r²SCAN+rVV10 predicts that a 3-atom Al cluster on Ru(0001), with a full layer of H in fcc hollows (unreacted with the surface) (remark: this method missed its lab check; rests on an intact structure that is metastable against reacting with the surface; the heaped form may be barely stable, or a saddle) has an energy of the heaped or upright form less the flat-lying form of 1.24 eV.
LAK on r²SCAN geometries predicts that a Zn atom (bonded to 3 O; to 4 O without the defect; 2.57 Å from the defect) at an O vacancy holding one H (charge -1; as H on metal; the missing O was bonded to 2 In and 2 Zn; nearest metals In at 1.7 Å, Zn at 1.9 Å, Zn at 2.0 Å, Zn at 2.6 Å and Zn at 3.3 Å) in amorphous mixed oxide of indium, gallium and zinc in the atomic proportions 1:1:2 (remark: such values missed their lab check; a learned potential made the glass; it may ionize in a larger cell; metals trap two of the electrons, and in HSE06 such forms are almost never as stable as charge +1; includes a lasting rearrangement of the glass) has a C_Q (e²qQ/h) of ⁶⁷Zn of 57.1 MHz.
transition-state theory on r²SCAN+rVV10 gives the reaction AlH3(NMe3) → AlH3* + NMe3* (AlH3(NMe3) = trihydrido(trimethylamine)aluminium) on clean (111) surface of copper (A = 0.88 nm², P = 10 Pa) (remark: this method missed its lab check on sticking probabilities; the saddle may be that of another motion; with estimated vibrations) a log10 of the prefactor of the reaction from the adsorbed state in s⁻¹ at 250 °C of 12.9 and a log10 of the surface reaction rate constant relative to the adsorbed state, k in s⁻¹, T = 250 °C of 5.4.
transition-state theory on rev-vdW-DF2//r²SCAN+rVV10 (no better than guessing on published processes) gives the initial uptake of tetrakis(dimethylamido)hafnium after the inhibitor (dimethylamino)trimethylsilane (100 Pa; a full layer wherever it stays) on bare W(110) versus hydroxylated wurtzite ZnO(0001), with 5.6 bridging OH per nm² (at 10 Pa precursor) (remark: this method missed its lab check on sticking probabilities; first steps on ideal surfaces, not a film's selectivity; this approach missed its lab check on selectivity; uptake on W(110) may be too high) a base-10 logarithm of the uptake rate on W(110) relative to ZnO at 350 °C of -13.3.